- antipolar orthorhombic Pbca Hf₀.₅Zr₀.₅O₂ with cation fractions of 3.12% scandium and 3.12% phosphorus, stress-free, one quasi-random Hf15Zr15ScPO64 cell: HSE06 on r²SCAN+rVV10 geometries (remark: not checked against measurements) calculated band gap (counting any defect levels) 5.44 eV